Q: What does DFT (PBEsol) give for rhombohedral CuRh2N2Cl2 (R3m, no. 160) (under biaxial strain of +2.25% in the (11-20) plane) (remark: doubtful)?
A: The longest Cl bond length in the first coordination shell is 2.637 angstrom.

Task: estimate the PBE+D3(BJ) result for triclinic In4P3Cl3 (P-1, no. 2) (under biaxial strain of +1% in the (001) plane).
Answer: longest Cl bond length in the first coordination shell 2.880 angstrom and strain perpendicular to the (001) plane -0.581 %

Task: estimate the DFT (PBEsol) result for Cs2HgGeCl6 (Amm2) (-0.75% uniaxial strain along [001]).
Answer: longest Cl bond length in the first coordination shell 2.647 angstrom and mean transverse strain ε_trans 0.214 %

Task: estimate the PBE+D3(BJ) result for triclinic ordered ZrBr2.5Cl1.5 (P1, no. 1) (under biaxial strain of -2.4% in the (010) plane).
Answer: longest Cl bond length in the first coordination shell 2.673 angstrom and strain perpendicular to the (010) plane 1.069 %

Q: What does PBE+D3(BJ) give for monoclinic AgSbCl4 (C2/m, no. 12) (under biaxial strain of +1% in the (100) plane)?
A: The longest Cl bond length in the first coordination shell is 2.943 angstrom and the strain perpendicular to the (100) plane is -1.013 %.

Task: estimate the PBE+D3(BJ) result for orthorhombic SiAsCl (Ima2, no. 46).
Answer: longest Cl bond length in the first coordination shell 2.351 angstrom

Task: estimate the DFT (PBEsol) result for orthorhombic CdBiS2Cl (Pnma, no. 62).
Answer: longest Cl bond length in the first coordination shell 2.676 angstrom

Q: What does PBE+D3(BJ) give for triclinic YTaBr7Cl (P1, no. 1) (under biaxial strain of +1.2% in the (100) plane)?
A: The longest Cl bond length in the first coordination shell is 2.404 angstrom and the strain perpendicular to the (100) plane is -0.788 %.

Q: What does DFT (LDA) give for monoclinic ordered CsPbCl1.5Br1.5 (Cm, no. 8) (under biaxial strain of -1.6% in the (100) plane)?
A: The longest Cl bond length in the first coordination shell is 2.850 angstrom and the strain perpendicular to the (100) plane is 1.778 %.

Task: estimate the PBE+D3(BJ) result for monoclinic VBrCl (Cm, no. 8) (at 0.5 gigapascals).
Answer: longest Cl bond length in the first coordination shell 2.474 angstrom and volume change -2.042 %

Task: estimate the rev-vdW-DF2 result for InVP2Cl2 (Pm) (+0.5% biaxial strain in the (100) plane).
Answer: longest Cl bond length in the first coordination shell 2.529 angstrom and strain perpendicular to the (100) plane -0.724 %

Task: estimate the rev-vdW-DF2 result for monoclinic FeNiCl4 (C2/m, no. 12) (+0.8% [010] uniaxial strain).
Answer: longest Cl bond length in the first coordination shell 2.451 angstrom and mean transverse strain ε_trans -0.214 %

Q: What does DFT (PBEsol) give for orthorhombic AgNa4Cl5 (Immm, no. 71) (under biaxial strain of -4.5% in the (001) plane)?
A: The longest Cl bond length in the first coordination shell is 2.800 angstrom and the strain perpendicular to the (001) plane is 4.527 %.

Task: estimate the PBE+D3(BJ) result for orthorhombic VAsCl (Amm2, no. 38) (-1.6% [001] uniaxial strain).
Answer: longest Cl bond length in the first coordination shell 2.389 angstrom and mean transverse strain ε_trans 0.738 %

Task: estimate the PBE+D3(BJ) result for monoclinic HfCl4 (P2/c, no. 13) (under biaxial strain of -0.75% in the (001) plane).
Answer: longest Cl bond length in the first coordination shell 2.645 angstrom and strain perpendicular to the (001) plane 0.362 %

Q: What does PBE+D3(BJ) give for MgZnCl4 (C2/m) (+1.6% biaxial strain in the (100) plane)?
A: The longest Cl bond length in the first coordination shell is 2.520 angstrom and the strain perpendicular to the (100) plane is -1.048 %.

Q: What does DFT (PBEsol) give for monoclinic VNbAs2Cl2 (P2/m, no. 10) (under biaxial strain of +2% in the (010) plane)?
A: The longest Cl bond length in the first coordination shell is 2.500 angstrom and the strain perpendicular to the (010) plane is -1.251 %.

Task: estimate the DFT (PBEsol) result for orthorhombic BaCl2 (Pnma, no. 62) (under biaxial strain of -0.75% in the (100) plane).
Answer: longest Cl bond length in the first coordination shell 3.799 angstrom and strain perpendicular to the (100) plane 0.745 %

Task: estimate the rVV10 result for monoclinic CdNiCl4 (C2/m, no. 12) (-2.4% [010] uniaxial strain).
Answer: longest Cl bond length in the first coordination shell 2.672 angstrom and mean transverse strain ε_trans 0.687 %

Task: estimate the PBE+D3(BJ) result for YLuCl6 (C2) (-1% uniaxial strain along [100]).
Answer: longest Cl bond length in the first coordination shell 2.642 angstrom and mean transverse strain ε_trans 0.322 %

Task: estimate the DFT (PBE) result for orthorhombic CsO3Cl (Pmn21, no. 31) (under biaxial strain of +1.5% in the (100) plane).
Answer: longest Cl bond length in the first coordination shell 1.512 angstrom and strain perpendicular to the (100) plane -1.084 %

Q: What does r2SCAN+D3(BJ) give for demicheleite-(Cl) (BiSCl)?
A: The longest Cl bond length in the first coordination shell is 2.908 angstrom.

Task: estimate the rev-vdW-DF2 result for monoclinic MnCl2 (C2/m, no. 12) (+2% [100] uniaxial strain).
Answer: longest Cl bond length in the first coordination shell 2.554 angstrom and mean transverse strain ε_trans -0.559 %

Task: estimate the DFT (r2SCAN) result for monoclinic ordered RbAuI2.5Cl0.5 (Cm, no. 8) (under biaxial strain of -3% in the (100) plane).
Answer: longest Cl bond length in the first coordination shell 2.357 angstrom and strain perpendicular to the (100) plane 1.551 %

Q: What does PBE+D3(BJ) give for monoclinic NiIrCl6 (C2, no. 5) (-1.5% [100] uniaxial strain)?
A: The longest Cl bond length in the first coordination shell is 2.349 angstrom and the mean transverse strain ε_trans is 0.368 %.

Task: estimate the PBE+D3(BJ) result for AlCl3 (C2/m) (-2.25% biaxial strain in the (001) plane).
Answer: longest Cl bond length in the first coordination shell 2.315 angstrom and strain perpendicular to the (001) plane 0.590 %

Q: What does DFT (PBE) give for orthorhombic Sc2PBr2Cl (Pmmm, no. 47)?
A: The longest Cl bond length in the first coordination shell is 2.590 angstrom.

Task: estimate the DFT (PBE) result for monoclinic CuGaAsCl (Cc, no. 9) (-1.5% [010] uniaxial strain).
Answer: longest Cl bond length in the first coordination shell 2.645 angstrom and mean transverse strain ε_trans 0.586 %

Q: What does DFT (PBEsol) give for monoclinic SrLa2P2Cl2 (Cc, no. 9) (under biaxial strain of -0.5% in the (001) plane)?
A: The longest Cl bond length in the first coordination shell is 3.812 angstrom and the strain perpendicular to the (001) plane is 0.389 %.

Q: What does DFT (PBEsol) give for orthorhombic Ga2AsCl (Pmn21, no. 31) (under biaxial strain of +2% in the (001) plane)?
A: The longest Cl bond length in the first coordination shell is 2.589 angstrom and the strain perpendicular to the (001) plane is -1.957 %.

Q: What does PBE+D3(BJ) give for TaMoAs2Cl2 (Cm) (+1.2% uniaxial strain along [001])?
A: The longest Cl bond length in the first coordination shell is 2.500 angstrom and the mean transverse strain ε_trans is -0.193 %.

Q: What does DFT (PBE) give for tetragonal Na4MgTe2Cl2 (I4/mmm, no. 139) (-2.25% [110] uniaxial strain) (remark: doubtful)?
A: The longest Cl bond length in the first coordination shell is 2.977 angstrom.